Calculated properties

compound  case  method  remark  wavenumber of the stiffest harmonic H mode [cm⁻¹]  net atomic charge of H from Bader analysis [e]
an O vacancy holding one H in amorphous InGaZnO4 of low density (4.75 g/cm³)  charge +1, with H bonded to Ga at 1.69 Å, In at 2.12 Å, In at 2.34 Å, and 2.50 Å from the nearest O  r2SCAN  a learned potential made the glass; this method's wavenumbers just missed their lab check  1449  -0.47